Simulation summary

Task: estimate the HSE result for a pair made of scandium substituting for hafnium and copper at an interstitial site (Sc_Hf–Cu_i) in monoclinic hafnia (charge -1, spin 1/2, about C1 symmetry, nucleus: Sc with 7 O at 2.11 to 2.31 Å and 1 Cu at 2.58 Å, part of the defect, 2.58 Å from the atom with the most spin) (remark: transition-metal guests' couplings missed their lab check; this charge is never the stable one).
Answer: smallest-magnitude principal value of the ⁴⁵Sc hyperfine tensor -1.29 MHz, ⁴⁵Sc A-tensor principal component of intermediate magnitude -2.28 MHz, largest-magnitude principal value of the ⁴⁵Sc hyperfine tensor -2.56 MHz and core-polarization contribution to the ⁴⁵Sc isotropic hyperfine coupling constant -0.87 MHz

Task: estimate the r²SCAN result for a Ga atom (bonded to 5 O; 2.32 Å from the defect) at an O vacancy holding one H (charge +1; as H on metal; the missing O was bonded to 4 Ga; nearest metals Ga at 1.9 Å, Ga at 2.2 Å, Ga at 2.3 Å, Ga at 2.5 Å and Ga at 3.3 Å) in a-InGaO (In:Ga = 1:5) (remark: not checked against measurements; a learned potential made the glass; without the cell's charged background, about 0.2 eV higher per unit of positive charge; with the core hole its sign may differ).
Answer: Ga 1s binding energy shift in the initial-state approximation, relative to the Ga mean in the pristine film 0.14 eV and ΔEB(Ga 1s, initial state) with respect to the same site in the defect-free cell 0.19 eV

Task: estimate the r²SCAN on HSE06 geometries result for chromium substituting for gallium (Cr_Ga) in gallium(III) phosphide (charge 0, spin 3/2, about C3v symmetry, nucleus: P with 3 Ga at 2.35 Å and 1 Cr at 2.38 Å, 2.38 Å from the atom with the most spin).
Answer: local spin population from Voronoi analysis 0.013 electrons

Task: estimate the LAK on r²SCAN geometries result for a Ga atom (bonded to 4 O at 1.82 to 1.87 Å) (the lower in coupling of 2 such) in amorphous Ga2O3 (defect-free, quenched sample 8) (remark: such values missed their lab check; a learned potential made the glass).
Answer: NQCC C_Q for Ga-71 -16.1 MHz

Task: estimate the rev-vdW-DF2 result for O out-diffusion at the Ni/Si-terminated NiSi(010) surface (b<a<c axes, O at 1.7 atoms per nm², from the minimum-energy site in the 0–2.15 Å depth range to the minimum-energy site at the surface) (remark: not checked against measurements; a whole plane shifted sideways, so it may depend on the slab's size; a lower route may have been missed; rough, as the saddle is mainly a motion of other atoms).
Answer: ΔZPE‡ -0.02 eV and frequency prefactor evaluated at 300 °C 7.9e+12 s⁻¹

Q: What does PBE0-D3(BJ)/SMD//B3LYP-D4 give for Hf-O bond scission in Hf(OSiH3)2(OH)-OSiH3 (Hf silicate cluster model) by H2O2 in water without O-O bond cleavage (explicit solvation by 3 further H2O, 1 mol dm⁻³ etchant, mechanism in which the metal first coordinates the new ligand) (remark: this method missed its lab check; includes the metal's uptake of water; the metal may hold too few waters; forms with a further bridge, which can be much lower, were left out)?
A: The Gibbs free energy of the reactant complex relative to the separated reactants at 25 °C is -33.0 kJ/mol, the first transition-state free energy with respect to infinitely separated reactants (hafnium–oxygen bond formation and hydrogen transfer, 25 °C) is 18.1 kJ/mol, the free energy of intermediate 1 (bond not yet cleaved, new ligand other than water bound to the metal) at 25 °C with respect to the separated reactants is -31.1 kJ/mol, the ΔG(TS2, 2 H transfers) vs. separated reactants at 25 °C is -5.1 kJ/mol, the relative Gibbs energy ΔG of INT2 (bond uncleaved, incoming non-water group bound to the metal, 25 °C, separated reactants as zero) is -4.5 kJ/mol and the Gibbs free energy change from the isolated reactants to transition state 3 (hafnium–oxygen bond scission) at 25 °C is 15.1 kJ/mol.

Task: estimate the harmonic transition-state theory on optB88-vdW//rev-vdW-DF2 result for the reaction CH3OH* → CH3* + OH* on Mo(110) precovered with 3.6 PF3 per nm² (1.12 nm² cell) (remark: the same calculation in rev-vdW-DF2 missed its lab check on clean surfaces' barriers).
Answer: log10 of the forward rate constant in s⁻¹ at 200 °C 3.4, log10 of the forward rate constant in s⁻¹ at 300 °C 5.3, log10 of the forward rate constant in s⁻¹ at 400 °C 6.6 and base-10 logarithm of the per-site reverse rate constant in s⁻¹ at 300 °C and unit coverages -11.2

Task: estimate the r²SCAN result for a pair made of chlorine substituting for oxygen and magnesium substituting for aluminum (Cl_O–Mg_Al) in α-aluminum oxide (charge state 0) (remark: such values missed their lab check).
Answer: initial-state shift in O 1s core-electron binding energy (ΔCEBE) from its perfect-crystal value, for a single atom 3.6 Å from the defect center 0.11 eV, initial-state shift in O 1s core-electron binding energy (ΔCEBE) from its perfect-crystal value, for a single atom 3.8 Å from the defect center 0.15 eV, initial-state shift in O 1s core-electron binding energy (ΔCEBE) from its perfect-crystal value, for a single atom 4.7 Å from the defect center 0.34 eV and initial-state shift in O 1s core-electron binding energy (ΔCEBE) from its perfect-crystal value, for a single atom 5.0 Å from the defect center -0.23 eV